Simulation summary

Task: estimate the one-shot HSE06 on r2SCAN+rVV10 orbitals and geometries result for a substrate-free HfO2 film with a thickness of 8 cation layers, cut parallel to the (110) plane of the polar Pca21 crystal (polar c axis, +1.5% in-plane biaxial strain, unpassivated) (remark: this method missed its lab check; the k-mesh can miss a band edge).
Answer: ionisation energy (from the bulk band edge, mean of both faces) 6.99 eV

Task: estimate the r2SCAN+rVV10 result for a slab model of the monoclinic ZrO2 (100) surface (P21/c, free-standing, 6 cation layers) (1 O per face in a 28 Å² surface unit cell, each replaced with 2 F) (remark: not checked against measurements; the k-mesh can miss a band edge).
Answer: ionisation energy (mean of both faces) 9.00 eV, electron affinity (mean of both faces) 4.70 eV and theoretical band gap (counting any surface states) 4.30 eV

Task: estimate the HSE06 on r2SCAN+rVV10 geometries result for a slab model of the monoclinic Hf0.5Zr0.5O2 (010) surface (P21/c, free-standing, 6 cation layers) (alternating Hf and Zr planes, 1×2 supercell, clean surfaces) (remark: not checked against measurements; the k-mesh can miss a band edge).
Answer: ionisation energy (mean of both faces) 9.02 eV, electron affinity (mean of both faces) 3.78 eV and theoretical band gap (counting any surface states) 5.24 eV